First-principles data

| Compound | Symmetry | Method | Result | measured |
|---|---|---|---|---|
| Ni$_{7}$W$_{6}$ | #166 | DFT (LDA) | average DOS within approximately ±0.4 eV of the Fermi level 1.078 states/eV per atom | - |
| cubic barium titanate | #221 | DFT-PBEsol | effective mass of electrons 0.56 m_0 | BaTiO3 (P4mm): electron mass 6.5 m_e (n-type) |